According to DFT-PBE, Sn_Pt (q = 0) in NiAs-type PtSn (periodic cell with 32 atoms) has a mean outward relaxation of the nearest neighbours around the defect of 0.123 Å and a maximum change in position of a host atom of 0.174 Å.

According to DFT-r2SCAN, a neutral vanadium-on-hafnium antisite in cubic Laves phase HfV2 (periodic cell with 24 atoms) has a mean outward relaxation of the nearest neighbours around the defect of -0.076 Å and a maximum change in position of a host atom of 0.100 Å.

According to DFT-r2SCAN, Vac_Mg (q = 0) in ordered Mg2Si0.25Ge0.75 in Pm-3m (periodic cell with 24 atoms) has a mean outward relaxation of the nearest neighbours around the defect of 0.044 Å and a maximum change in position of a host atom of 0.137 Å.

At the DFT-r2SCAN level, Vac_N (q = 0) (site 4 of 5) in ordered Sc0.625Al0.375N in P-6m2 (periodic cell with 48 atoms) shows a mean outward relaxation of the nearest neighbours around the defect of 0.044 Å and a maximum change in position of a host atom of 0.164 Å.

At the DFT-PBE level, Sn_Cd (q = 0) in Sr2PbO4-type cadmium stannate (periodic cell with 28 atoms) shows a mean outward relaxation of the nearest neighbours around the defect of 0.029 Å and a maximum change in position of a host atom of 0.060 Å.

At the DFT-r2SCAN level, a neutral Sb-on-As antisite in GaAl2AsSb2 in Cm (30-atom cell) shows a mean outward relaxation of the nearest neighbours around the defect of 0.146 Å and a maximum change in position of a host atom of 0.154 Å.

At the DFT-r2SCAN level, a neutral Te-on-Zn antisite in ZnTe in F-43m (32-atom cell) shows a mean outward relaxation of the nearest neighbours around the defect of 0.314 Å and a maximum change in position of a host atom of 0.420 Å.

At the DFT-PBEsol level, Vac_Ga (q = 0) (site 2 of 2) in InGaAlN3 in P3m1 (periodic cell with 36 atoms) shows a mean outward relaxation of the nearest neighbours around the defect of 0.240 Å and a maximum change in position of a host atom of 0.338 Å.

According to DFT-PBEsol, Vac_Ta (q = 0) in WC-type tantalum nitride (periodic cell with 36 atoms) has a mean outward relaxation of the nearest neighbours around the defect of 0.102 Å and a maximum change in position of a host atom of 0.150 Å.

At the DFT-PBEsol level, Vac_Ga (q = 0) (site 1 of 4) in Ga2AlN3 in P3m1 (periodic cell with 48 atoms) shows a mean outward relaxation of the nearest neighbours around the defect of 0.189 Å and a maximum change in position of a host atom of 0.239 Å.

At the DFT-PBEsol level, Vac_Hf (q = 0) (site 1 of 2) in Hf4WC5 in R-3m (periodic cell with 30 atoms) shows a mean outward relaxation of the nearest neighbours around the defect of 0.062 Å and a maximum change in position of a host atom of 0.135 Å.

At the DFT-r2SCAN level, a neutral Zn-on-Mg antisite in MgCdZnO3 in P21/m (24-atom cell) shows a mean outward relaxation of the nearest neighbours around the defect of 0.025 Å and a maximum change in position of a host atom of 0.052 Å.

According to DFT-PBE, Vac_Ru (q = 0) (next to 8 Al and 2 Co) in Ru2CoCuAl8 in P4/mmm (periodic cell with 24 atoms) has a mean outward relaxation of the nearest neighbours around the defect of -0.062 Å and a maximum change in position of a host atom of 0.066 Å.

At the DFT (LDA) level, a neutral Si-on-Ru antisite in FeSi-type RuSi in P213 (32-atom cell) shows a mean outward relaxation of the nearest neighbours around the defect of -0.002 Å and a maximum change in position of a host atom of 0.192 Å.

At the DFT-PBE level, Vac_Nb (q = 0) in δ′-niobium nitride (periodic cell with 36 atoms) shows a mean outward relaxation of the nearest neighbours around the defect of 0.093 Å and a maximum change in position of a host atom of 0.111 Å.

At the rev-vdW-DF2 level, Vac_Br (q = 0) (site 1 of 2) in lead bromide in P6_3mc (periodic cell with 24 atoms) shows a mean outward relaxation of the nearest neighbours around the defect of -0.231 Å and a maximum change in position of a host atom of 0.397 Å.